DFT results

We ran rev-vdW-DF2 on the band of the bend of CH bonded to two C and Hf (the 5th highest in wavenumber of 7 such; one mode per cell) at the reacting site after the step O-H* + Hf(MeCp)2Me(OMe) → O-Hf(MeCp)Me(OMe)* + MeCpH on α-cristobalite SiO2(101) with 4.9 single silanols per nm² (1.6 nm² cell) (remark: not checked against measurements; the product may have lower forms) and found that its infrared intensity per cell for polarization perpendicular to the surface is 11 km/mol.